Calculated properties

Q: What does HSE give for TiCr₂KO₈ [C2/m, no. 12]?
A: The max abs(m) in Cr atomic spheres is 0.70 Bohr magnetons and the max abs(m) in Ti atomic spheres is 0.11 Bohr magnetons.

Q: What does r2SCAN+rVV10 give for NpNCl [R3̄m, no. 166]?
A: The number of electrons in occupied 3p states per Cl atom is 5.3 and the barycentre of the filled part of the Cl 3p band referenced to the valence band edge E_v is -4.13 eV.

Task: estimate the r²SCAN result for ximengite (bismuth(III) phosphate).
Answer: effective mass of the electron polaron 4.7 m₀

Task: estimate the r²SCAN result for VPd3Pt2 [Cmmm].
Answer: asymmetry parameter of the electric field gradient at V 0.18, electric field gradient (EFG) V_zz at platinum nuclei -7.05 ×10²¹ V/m² and asymmetry parameter of the electric field gradient at Pt 0.32

Q: What does r2SCAN+rVV10 with HSE06 band edges give for MgF₂(100) (P4₂/mnm) on PbSe(100) (Fm3̄m) (remark: this method missed its lab check)?
A: The conduction band discontinuity ΔE_c (positive if higher in MgF₂) is 2.50 eV.

Task: estimate the r2SCAN+rVV10 result for cupric nitrate (Cu(NO₃)₂) [P1̄, no. 2].
Answer: square root of the a-axis mean-square displacement of Cu at 298 K 0.085 angstrom, rms vibrational amplitude of Cu in the b direction at 298 K 0.101 angstrom, u_rms of Cu along c at 298 K 0.130 angstrom, square root of the a-axis mean-square displacement of N at 298 K 0.091 angstrom, rms vibrational amplitude of N in the b direction at 298 K 0.102 angstrom and u_rms of N along c at 298 K 0.109 angstrom

Task: estimate the r²SCAN result for the 197Au nuclear gamma resonance (NGR) spectrum of AuRhFe [Cmcm, no. 63].
Answer: QS(Au) 0.67 mm/s, electric field gradient (EFG) V_zz at gold nuclei 5.90 ×10²¹ V/m² and asymmetry parameter of the electric field gradient at Au 0.69

Q: What does r2SCAN+rVV10 with HSE06 band edges give for ZnSnAs₂(101) (I4̄2d) on AgGaSe₂(101) (I4̄2d) (remark: this method missed its lab check)?
A: The valence band discontinuity ΔE_v (positive if higher in ZnSnAs₂) is 0.49 eV and the conduction band discontinuity ΔE_c (positive if higher in ZnSnAs₂) is -0.26 eV.

Q: What does r2SCAN + SOC give for ZnNiFe₂ [P4mm, no. 99]?
A: The nickel orbital moment m_orb for S ∥ a is 0.028 Bohr magnetons.

Task: estimate the r²SCAN result for Ba2Sr3Mg2 [Cmmm].
Answer: density of electronic states at ε_F 0.69 per eV per atom

Q: What does r2SCAN+rVV10 give for Sr₂SiSe₄ [Ama2, no. 40]?
A: The √⟨u²⟩ per Cartesian component for Sr at 0 K is 0.050 angstrom, the √⟨u²⟩ per Cartesian component for Si at 0 K is 0.049 angstrom and the √⟨u²⟩ per Cartesian component for Se at 0 K is 0.046 angstrom.

Task: estimate the r2SCAN+U on a learned potential's paths result for migration of the O vacancy in 2H-barium nickelate [P6₃/mmc, no. 194] (ion charge: -2, path: the easiest).
Answer: migration energy barrier 1.41 eV

Task: estimate the r2SCAN+rVV10 result for Au₂TlRbSe₂ [Amm2, no. 38].
Answer: asymmetry parameter of the electric field gradient at Tl 0.69

Q: What does r2SCAN+rVV10 shifted to the HSE06 gap give for Tl₂K₂S₃ [C2/m, no. 12]?
A: The direct absorption coefficient at 589 nm is 57 per μm.

Q: What does r2SCAN + SOC give for KMnAs [P4/nmm]?
A: The orbital contribution to the Mn magnetic moment with spins oriented along the c axis is 0.017 Bohr magnetons and the manganese orbital moment m_orb for S ∥ a is 0.013 Bohr magnetons.

Task: estimate the r2SCAN+rVV10 result for Ga₂BaSe₄ [I422, no. 97].
Answer: u_rms of Ba along c at 298 K 0.139 angstrom, rms vibrational amplitude of barium in a direction perpendicular to c at 298 K 0.107 angstrom, u_rms of Ga along c at 298 K 0.092 angstrom, rms vibrational amplitude of gallium in a direction perpendicular to c at 298 K 0.119 angstrom, u_rms of Se along c at 298 K 0.109 angstrom and rms vibrational amplitude of selenium in a direction perpendicular to c at 298 K 0.116 angstrom

Task: estimate the r²SCAN result for PtPdRuTa [Pmmm, no. 47].
Answer: asymmetry parameter of the electric field gradient at Ta 0.12

Task: estimate the HSE result for Sb on Sn's site in stannite Cu2CdSnS4 [I-42m].
Answer: PL FWHM (300 K, hole capture, initial charge 0) 0.34 eV

Task: estimate the r2SCAN+U result for OsNiNa₂O₆ [P2₁/c, no. 14].
Answer: electric field gradient (EFG) V_zz at osmium nuclei 0.69 ×10²¹ V/m², asymmetry parameter of the electric field gradient at Os 0.13, magnitude of the Os quadrupole coupling constant 14.2 MHz and max. NQR freq. (Os) 7.14 MHz

Task: estimate the r²SCAN result for barium chlorate (Ba(ClO₃)₂) [Fdd2, no. 43].
Answer: square root of the a-axis mean-square displacement of O at 298 K 0.180 angstrom, rms vibrational amplitude of O in the b direction at 298 K 0.172 angstrom and u_rms of O along c at 298 K 0.197 angstrom

Q: What does r2SCAN+rVV10 with HSE06 band edges give for Mo substituting for vanadium in vanadia (V₂O₅) [C2/m, no. 12] (equilibrated with the crystal's decomposition phases) (remark: further charges may be stable)?
A: The E_form at the VBM (q = +1) is -2.14 eV and the E_form at the VBM (q = 0) is 0.42 eV.

Task: estimate the r2SCAN+rVV10 result for Bi₅GaBa₂ [I4mm, no. 107].
Answer: bulk-to-shear modulus ratio 2.49

Q: What does DD-RSH-CAM give for a vacancy on the Se sublattice in ullmannite-type IrBiSe?
A: The (+/2+) charge transition level above the VBM is 0.13 eV, the (+/2+) charge transition level below the CBM is 0.87 eV, the (0/+) charge transition level above the VBM is 0.16 eV and the (0/+) charge transition level below the CBM is 0.84 eV.

Q: What does r²SCAN give for GaMnSe₃ [C2/m, no. 12]?
A: The Néel temperature is 70 K, the mean-field critical temperature is 231 K, the T_CW is -248 K, the spin-wave bandwidth is 31 meV and the fastest spin-wave speed is 10 km/s.

Q: What does HSE give for Cu substituting for Hf in Hf₃₃.₃₃O₆₆.₆₇ glass (remark: this method missed its lab check; a learned potential made the glass)?
A: The standard deviation over sites of the vertical charge transition level above the VBM, charge -1 to -2 is 0.37 eV, the standard deviation over sites of the vertical charge transition level above the VBM, charge -2 to -1 is 0.31 eV, the standard deviation over sites of the vertical charge transition level above the VBM, charge -2 to -3 is 0.54 eV and the standard deviation over sites of the vertical charge transition level above the VBM, charge -3 to -2 is 0.31 eV.

Q: What does r²SCAN give for Zr4AuC2S [P-6m2]?
A: The electric field gradient (EFG) V_zz at gold nuclei is -28.9 ×10²¹ V/m², the asymmetry parameter of the electric field gradient at Au is 0.00, the magnitude of the Au quadrupole coupling constant is 382 MHz and the max. NQR freq. (Au) is 191 MHz.

Q: What does r2SCAN+rVV10 give for HgRb₃Ge₂Br₉ [P3̄m1, no. 164]?
A: The electric field gradient (EFG) V_zz at mercury nuclei is -0.33 ×10²¹ V/m², the asymmetry parameter of the electric field gradient at Hg is 0.00, the magnitude of the Hg quadrupole coupling constant is 3.08 MHz and the max. NQR freq. (Hg) is 1.54 MHz.

Q: What does r²SCAN give for Al₃Au₆Sr₂ [R3̄c, no. 167]?
A: The magnitude of the Au quadrupole coupling constant is 293 MHz and the max. NQR freq. (Au) is 156 MHz.

Task: estimate the r2SCAN+rVV10 with HSE06 band edges result for interstitial H in Sc₂CF₂ [P3̄m1, no. 164] (at the chemical potential limit most favorable to the defect) (remark: further charges may be stable).
Answer: E_form at the VBM (q = +1) -0.02 eV

Q: What does r2SCAN+rVV10 shifted to the HSE06 gap give for O₂ZrF₅ [Cmmm, no. 65]?
A: The refractive index n (λ = 589 nm) is 1.37.

Q: What does r2SCAN+rVV10 give for the NbP(001) (I4₁md)/Pt₂Ge(101̄1) (P6̄2m) interface (remark: the work of separation and contact potential missed their lab checks)?
A: The ideal work of separation is 2.85 J/m² and the junction contact potential is -0.54 eV.

Task: estimate the r²SCAN result for Y3AuZn2 [P4/mmm].
Answer: electric field gradient (EFG) V_zz at gold nuclei -8.74 ×10²¹ V/m², asymmetry parameter of the electric field gradient at Au 0.00, magnitude of the Au quadrupole coupling constant 116 MHz and max. NQR freq. (Au) 57.8 MHz